Computed values

* Ga$_3$N$_2$P (C2), (100) facet, 10.1-Å-thick slab: OFR2 calculated energy gap 1.2 eV
* VZrHfS$_6$ (R3): r²SCAN near-Fermi-level density of states (DOS, window half-width ≈ 0.4 eV) 0.346 states/eV per atom, spin polarisation of the electronic states near the Fermi level 84.50 %, highest spin moment of any atom 1.179 μ_B
* Zn$_5$HgMg$_2$S$_8$ (P3m1), neutral V$_\text{S}$ defect (site 8 of 8), calculated in a cell of 64 atoms: vdW-DF calculated maximum gap around the Fermi energy 1.266 eV, calculated HOMO-LUMO energy gap ΔE$_{HL}$ 1.266 eV
* Ca4Mg2Co3Rh (C2): MACE-MPA-0 (machine-learned potential) bulk modulus K 40 GPa
* ZrHfBa$_3$O$_7$ (Cmcm): vdW-DF-cx (remark: doubtful: it includes the strain energy of another functional's geometry) energy of mixing ΔE$_{mix}$ (reference states: Ba$_3$Hf$_2$O$_7$ and Ba$_3$Zr$_2$O$_7$, both in space group I4/mmm) -0.287 meV/atom
* TaHf$_2$SSe$_5$, neutral V$_\text{Hf}$ defect (next to 2 S and 4 Se) in a sheet, calculated in a cell of 27 atoms: BEEF-vdW (remark: doubtful) workfunction 6.0 eV
* Al$_2$In$_5$As$_7$ (I$\bar{4}$m2), Zn$_\text{In}$ defect (site 1 of 3), 1 out of 10: r²SCAN (remark: doubtful) net magnetic moment of the simulation cell (spin only) 0.336 μ_B, highest spin moment of any atom 0.049 μ_B
* 2×2×2 charge-density-wave TiSe$_2$, two-dimensional (2D) nanosheet, thickness 1 layer: HSE06+D3(BJ) electron affinity χ 5.2 eV
* CuNi$_4$Co (P4/mmm): GGA-PBEsol bulk modulus K 221 GPa
* Ba2Cu4AsSb3 (C222), Pb substituting for Sb (4-fold site), 1 in 9: DFT-LDA near-Fermi-level density of states (DOS, window half-width ≈ 0.4 eV) 0.340 states/eV per atom
* TaCuSrS$_4$ (P2$_1$/m), Mg$_\text{Cu}$ defect, 1 out of 4: GGA-PBEsol (remark: doubtful: it relaxed to a cell whose proportions differ from the given one's by over 8%) calculated maximum gap around the Fermi energy 1.669 eV, calculated HOMO-LUMO energy gap ΔE$_{HL}$ 0.064 eV
* Pb$_2$IrNaO$_6$ (R3), neutral V$_\text{Na}$ defect, relative to the pure elements, supercell of 40 atoms: DFT-LDA (remark: doubtful: it includes the strain energy of another functional's geometry) defect formation energy 3.8 eV
* Ga$_4$Ir$_2$Sc (R$\bar{3}$m), Zn$_\text{Ga}$ defect (10-fold site), 1 out of 16: mBEEF near-Fermi-level density of states (DOS, window half-width ≈ 0.4 eV) 0.445 states/eV per atom
* BeCsBr$_3$ (Cmc2$_1$), (010) facet, 21.4-Å-thick slab: TM (remark: doubtful: the cells may differ in a second way, such as a distortion that only some of them made, so their differences needn't come from the stated change) valence band maximum below the vacuum level 6.4 eV
* orthorhombic SiS$_2$ (Ibam), Ru$_\text{Si}$ defect, 1 out of 16: rVV10 (remark: doubtful) calculated maximum gap around the Fermi energy 0.588 eV
* RbHI2 (I4/mcm): r²SCAN reciprocal of the direction-averaged inverse hole effective mass 0.882 mₑ, Voigt–Reuss–Hill shear modulus 5.33 GPa, E$_{VRH}$ 13.57 GPa, elastic stiffness coefficient c$_{11}$ 19.88 GPa, elastic stiffness coefficient c$_{12}$ 9.73 GPa, elastic stiffness coefficient c$_{13}$ 5.85 GPa
* CrPS$_4$ (C2/m): PBEsol+DMFT highest long-lived on-site d-electron moment in the paramagnetic (PM) phase 3.099 μ_B, highest instantaneous on-site magnetic moment of the d electrons 3.306 μ_B
* inverse Heusler CoMn$_2$Sb, neutral V$_\text{Sb}$ defect, relative to the pure elements, supercell of 32 atoms: GGA-PBEsol (remark: doubtful) defect formation energy -0.3 eV
* Ba3Sc2BiO9 (P-3m1), Sr substituting for Ba (site 2 of 2), 1 in 6: r2SCAN+SOC near-Fermi-level density of states (DOS, window half-width ≈ 0.4 eV) 0.596 states/eV per atom
* Ag$_2$Te$_3$ (Immm), (001) facet, 14.9-Å-thick slab: r²SCAN near-Fermi-level density of states (DOS, window half-width ≈ 0.2 eV) 0.295 states/eV per atom
* InAlO2 (R-3m), Ti substituting for Al, 1 in 7: HSE (remark: doubtful: it includes the strain energy of another functional's geometry) energy of substitution 0.0 eV
* Al$_5$Cu (Pmmm), (110) facet, 6.7-Å-thick slab: HSE near-Fermi-level density of states (DOS, window half-width ≈ 0.2 eV) 0.401 states/eV per atom
* Zr5Rh2Pt (Fmmm), Fe substituting for Rh, 1 in 8: SevenNet-0 (machine-learned potential) (remark: doubtful: it relaxed to a cell whose proportions differ from the given one's by over 8%) energy of substitution 1.1 eV
* MgHgS2, (010) film, about 9 Å thick (on the ordered crystal's own axes): PBEsol+U calculated energy gap 1.4 eV
* Y$_3$CBi (P4/mbm): GGA-PBEsol near-Fermi-level density of states (DOS, window half-width ≈ 0.2 eV) 0.624 states/eV per atom
* Ti$_3$ZrC$_2$Se$_2$ (P3m1), neutral Se$_\text{i}$ defect, relative to the pure elements, supercell of 32 atoms: HSE (remark: doubtful: it includes the strain energy of another functional's geometry) defect formation energy 6.2 eV
* Sn$_3$GaPt$_{12}$ (P4/mmm), Au$_\text{Pt}$ defect (site 2 of 5), 1 out of 24: GGA-PBEsol near-Fermi-level density of states (DOS, window half-width ≈ 0.4 eV) 0.341 states/eV per atom
* ZnNiHfMg (F$\bar{4}$3m), (110) facet, 8.9-Å-thick slab: HSE near-Fermi-level density of states (DOS, window half-width ≈ 0.2 eV) 0.409 states/eV per atom
* Pt$_2$Pd$_3$Mn (C2): OFR2 (remark: not the ground state; doubtful: it includes the strain energy of another functional's geometry) ΔE$_f$ -0.2 eV atom⁻¹
* VTiN (P3m1): HSE calculated energy gap 0.0 eV
* SnNiSc (P$\bar{6}$2m): r²SCAN ΔE$_f$ -0.7 eV atom⁻¹
* Nb$_4$Mo$_3$TaHf$_4$ (I4mm): DFT-LDA (remark: doubtful: it includes the strain energy of another functional's geometry) energy of mixing ΔE$_{mix}$ (reference states: HfTaNb and HfMoNb, both in space group P4/nmm) 8.545 meV/atom